LaYO2Te in I4mm
functional: PBEsol
single-crystal elastic constant C44: 18.83 GPa
ν_VRH: 0.303
aggregate compressional wave velocity V_P: 4.462 km/s
polycrystalline shear wave velocity: 2.373 km/s
θ_D^el: 290.3 K

CsMnBr3 in P63/mmc
functional: PBEsol
remark: not the ground state
single-crystal elastic constant C44: 2.39 GPa
highest spin moment of any atom: 4.457 μ_B
ν_VRH: 0.323
experiment: C44 2.9 GPa (single crystal, 298 K, ultrasonic phase comparison), ordered moment 3.5 μB (CsNiCl3 type, for Mn, 4.5 K)

CdZnS2 in I-42d
functional: Stillinger-Weber (force field)
single-crystal elastic constant C44: 38.69 GPa
ν_VRH: 0.295
aggregate compressional wave velocity V_P: 5.090 km/s
polycrystalline shear wave velocity: 2.743 km/s
θ_D^el: 324.3 K

Ta5W4Al in P4/mmm
functional: PET-OMat-S (machine-learned potential)
single-crystal elastic constant C44: 67.53 GPa
ν_VRH: 0.349
aggregate compressional wave velocity V_P: 4.399 km/s
polycrystalline shear wave velocity: 2.117 km/s
θ_D^el: 275.2 K

Ti7Ni6 in R-3m
functional: SevenNet-l3i5 (machine-learned potential)
single-crystal elastic constant C44: 18.56 GPa
ν_VRH: 0.394
aggregate compressional wave velocity V_P: 5.707 km/s
polycrystalline shear wave velocity: 2.387 km/s
θ_D^el: 336.6 K

Ti3TaIn2C2 in P3m1
functional: MACE-MPA-0 (machine-learned potential)
single-crystal elastic constant C44: 66.22 GPa
ν_VRH: 0.276
aggregate compressional wave velocity V_P: 5.661 km/s
polycrystalline shear wave velocity: 3.151 km/s
θ_D^el: 419.6 K

IrCoGe4 in P4/mmm
functional: MACE-MPA-0 (machine-learned potential)
single-crystal elastic constant C44: 31.64 GPa
ν_VRH: 0.388
aggregate compressional wave velocity V_P: 4.313 km/s
polycrystalline shear wave velocity: 1.848 km/s
θ_D^el: 245.0 K

MgY2Ag in P4/mmm
functional: PET-OMat-S (machine-learned potential)
single-crystal elastic constant C44: 32.39 GPa
ν_VRH: 0.286
aggregate compressional wave velocity V_P: 4.046 km/s
polycrystalline shear wave velocity: 2.214 km/s
θ_D^el: 249.4 K